formula & space group & case & functional & remark & equilibrium activation energy Q for diffusion via Ti vacancies in the Ti-rich limit, measured from its lowest-energy site [eV] & equilibrium E$_a$ for Ti-vacancy-assisted diffusion from the ground-state site, C-rich [eV] \\
\hline
TiC (titanium carbide) & #225 & Na dissolved, rich limits set by the pure elements or spontaneous vacancies, ignoring other compounds & PBEsol on r2SCAN geometries & the same calculation in r2SCAN missed its lab check; this route is in doubt & 7.09 & 6.42 \\